Computed values

Calculations on BaBiO3 (space group Pm-3m) with r2SCAN yield an average interband ε₂ between 800 and 2500 nm of 0.00.

With r2SCAN, we obtain for ZrV6Sn6 (space group P6/mmm) an average interband ε₂ between 800 and 2500 nm of 35.

With r2SCAN, we obtain for YTaCo (space group P4/nmm) an average interband ε₂ between 800 and 2500 nm of 17.

With r2SCAN, we obtain for BaNi2Sn (space group R-3m) an average interband ε₂ between 800 and 2500 nm of 11.

With r2SCAN, we obtain for Sc4AuZnGa2 (space group R-3m) an average interband ε₂ between 800 and 2500 nm of 25.

With r2SCAN, we obtain for Ca2Ni2P (space group C2/c) an average interband ε₂ between 800 and 2500 nm of 24.

With r2SCAN, we obtain for MgPt15Zn4 (space group P4/mmm) an average interband ε₂ between 800 and 2500 nm of 36.

With r2SCAN+rVV10, we obtain for In2Ta3Se6 (space group P-6m2) an average interband ε₂ between 800 and 2500 nm of 16.

Calculations on Zr3Ru2 (space group P4/mmm) with r2SCAN yield an average interband ε₂ between 800 and 2500 nm of 43.

With r2SCAN+rVV10, we obtain for SrSnAs (space group P4/nmm) an average interband ε₂ between 800 and 2500 nm of 4.9.

With r2SCAN, we obtain for Ag2Au2Zn (space group Cmc21) an average interband ε₂ between 800 and 2500 nm of 49.

Calculations on SrCo2P4 (space group I4/mmm) with r2SCAN yield an average interband ε₂ between 800 and 2500 nm of 14.

With r2SCAN, we obtain for UAs (space group R-3m) an average interband ε₂ between 800 and 2500 nm of 15.

Calculations on Pd9Cu2Sb (space group P4/mmm) with r2SCAN yield an average interband ε₂ between 800 and 2500 nm of 67.

With r2SCAN, we obtain for Sc7C5 (space group C2/m) an average interband ε₂ between 800 and 2500 nm of 7.7.

Calculations on LaNbRu2 (space group P4/mmm) with r2SCAN yield an average interband ε₂ between 800 and 2500 nm of 40.